Computed values

crystal; space group; method; result
K2BaCd2O4; C2/m; r²SCAN+SOC; "spin splitting ΔE_VB 0.00 meV; linear-in-k valence-band spin-splitting parameter 0.00 eV Å; spin splitting Δ_CB 0.00 meV; spin-splitting coefficient α_CB 0.00 eV Å"
K2SnF6; P42/mnm; r²SCAN; "energy above the hull (EAH) 17 meV per atom; cohesive energy of the solid 4.11 eV/atom; ρ_calc 3.02 g/cm3; formation energy per atom including spin-orbit coupling -2.969 eV/atom"